{"formula": "negatively charged NV center in diamond at a strain of (+1.2%, +1.2%, 0%) and a ¹³C abundance of 3%", "xc": "Our DFT code (PBE, 216 sites) and PyCCE", "contact hyperfine parameter a for ¹³C on site C1 [MHz]": 113, "nuclear-spin quantum memories per color center": 1.07, "inhomogeneous spin coherence time [µs]": 0.484, "T2,echo [ms]": 0.341}
{"formula": "ClV⁺ in strained 3C-SiC (ε = (0, 0, +1)%, [¹³C] = 0.8%, [²⁹Si] = 3.2%)", "xc": "VASP (PBE) and PyCCE", "contact hyperfine parameter a for ¹³C on site C1 [MHz]": 36.1, "nuclear-spin quantum memories per color center": 0.381, "inhomogeneous spin coherence time [µs]": 2.71}
{"formula": "NV⁻ center with Sn at a back site in 3C-SiC with 0.8% ¹³C and 2.4% ²⁹Si under (0, 0, +1)% strain", "xc": "Our DFT code (PBE, 216 sites) and PyCCE", "contact hyperfine parameter a for ¹³C on site C1 [MHz]": 74.3, "nuclear-spin quantum memories per color center": 0.331, "inhomogeneous spin coherence time [µs]": 1.23, "T2,echo [ms]": 2.17}